Simulation summary

r²SCAN+rVV10 run on InCsTe2 [C2/c] finished: E_form = -0.92 eV per atom